Calculated properties

We ran ωB97X-D3(BJ) on the gas-phase reaction Mo(MeCp)(CO)(NO) + SiF(OH)(OSiH3)2 → MoH(OSiF(OSiH3)2)(MeCp)(CO)(NO) (second reactant: a molecular model of a silanol beside a fluoride; surface modeled: silica) (remark: the path may end in a higher isomer of the product) and found that its Hirshfeld charge on Mo in the product is 0.52 e.

When the gas-phase oxidative addition MoHCp(CO)2 + CH3OH → MoH2(CH3O)Cp(CO)2 is calculated with ωB97X-D3(BJ) (remark: a species has a lower, rearranged form), the Hirshfeld charge on Mo in the product is 0.41 e.

We ran ωB97X-D3(BJ) on the oxidative addition reaction Mo(CH2CHCHCH2)2 + HI → MoH(CH2CHCHCH2)2I in the gas phase (remark: a species has a lower, rearranged form) and found that its Hirshfeld charge on Mo in the product is 0.48 e.

We ran ωB97X-D3(BJ) on the gas-phase reaction MoCp2 + SiH3NHSiH3 → MoH(N(SiH3)2)Cp2 (second reactant: a molecular model of an imide bridge; surface modeled: silicon nitride) and found that its Hirshfeld charge on Mo in the product is 0.50 e.